Calculated properties

DFT (r2SCAN) gives Zr5FeAl4 (Cm) an E<sub>form</sub> of -0.45 eV/atom.
DFT (r2SCAN) predicts that K9Pb (R-3) has an E<sub>form</sub> of -0.04 eV/atom.
DFT (PBE) gives RhPd<sub>5</sub>Pt<sub>2</sub> (#139) an E<sub>form</sub> of 0.00 eV/atom.
r²SCAN+D4 predicts that Y<sub>2</sub>GeI<sub>2</sub> (#164) has an E<sub>form</sub> of -1.45 eV/atom.
r²SCAN+rVV10 gives AgPbCl3 (R3c) an E<sub>form</sub> of -1.10 eV/atom.
DFT (r2SCAN) gives MnFe(CN)<sub>6</sub> (#225) an E<sub>form</sub> of 0.21 eV/atom.
DFT (PBE) predicts that NiRe2O8 (P-3) has an E<sub>form</sub> of -1.52 eV/atom.
DFT (r2SCAN) predicts that barium nickel tantalate (#164) has an E<sub>form</sub> of -3.05 eV/atom.
r²SCAN+rVV10 gives Ca<sub>2</sub>BN (#12) an E<sub>form</sub> of -0.85 eV/atom.
DFT (PBEsol) gives NiMnTiO4 (Imma) an E<sub>form</sub> of -1.92 eV/atom.
DFT (r2SCAN) gives monoclinic double perovskite Sr<sub>2</sub>MnTeO<sub>6</sub> an E<sub>form</sub> of -2.33 eV/atom.
DFT (r2SCAN) predicts that Zr<sub>3</sub>Te<sub>3</sub>SeS (#166) has an E<sub>form</sub> of -1.33 eV/atom.
r²SCAN+rVV10 gives NiCoPS<sub>3</sub> (#31) an E<sub>form</sub> of -0.52 eV/atom.
DFT (r2SCAN) gives VCoOsBe (#216) an E<sub>form</sub> of -0.29 eV/atom.
DFT (r2SCAN) predicts that BaAlSn (#194) has an E<sub>form</sub> of -0.57 eV/atom.
DFT (PBE) gives yttrium sulfofluoride (#194) an E<sub>form</sub> of -2.98 eV/atom.